First-principles data

tetragonal lithium zinc oxide Li₁₀Zn₄O₉ (P4₂/nmc), +1.5% biaxial strain in the (001) plane by DD-RSH-CAM → calculated VBM–CBM gap 6.06 eV
tetragonal iron oxide FeO₄ (I-42m), on the lattice of RuO4 by LDA+SOC → calculated VBM–CBM gap 1.00 eV
rhombohedral cesium ytterbium oxide CsYbO₂ (R-3m) by HSE06 (remark: 4f levels left out) → calculated VBM–CBM gap 3.85 eV
monoclinic PtSe₂O₈ (C2/m) by RS-DDH → calculated VBM–CBM gap 4.44 eV
cubic cesium niobium iodide Cs₂NbI₆ (Fm-3m) by PBEsol (remark: doubtful: a missing or small moment may come from starting with too little spin, or none) → calculated VBM–CBM gap 0.00 eV
hexagonal iron tin telluride Fe₃SnTe₂ (P6₃/mmc) by r2SCAN+rVV10 → calculated VBM–CBM gap 0.00 eV
orthorhombic Bi₂TeO₆ (Aea2) by HSE06 → calculated VBM–CBM gap 2.76 eV
Ga7AlN8 (Cm) by PBEsol → calculated VBM–CBM gap 2.13 eV
Y2S2Se (C2/m) by SCAN → calculated VBM–CBM gap 1.76 eV
trigonal cesium potassium zinc arsenide CsKZn₂As₂ (P-3m1) by PBEsol → calculated VBM–CBM gap 0.37 eV
triclinic LuBrClI (P-1), on the lattice of LaBrClI by HSE06 → calculated VBM–CBM gap 3.67 eV
trigonal ordered CdS₀.₂₅Te₀.₇₅ (P3m1) by PBEsol+D3(BJ) → calculated VBM–CBM gap 0.18 eV
Cr3Si-type Mo₃Pt, +2% biaxial strain in the (001) plane by HSE06 → calculated VBM–CBM gap 0.00 eV; vs experiment: unstrained Mo3Pt (A15, Pm-3n): band gap 0 eV (a metal, no gap)
MgSiCl6 (R-3) by PBEsol → calculated VBM–CBM gap 3.03 eV
monoclinic SnBr₂I₂ (C2/c), at 2 GPa by r2SCAN0 → calculated VBM–CBM gap 3.71 eV
monoclinic WReS₂Te₂ (Cm), at 6 GPa by r2SCAN+D3(BJ) → calculated VBM–CBM gap 0.00 eV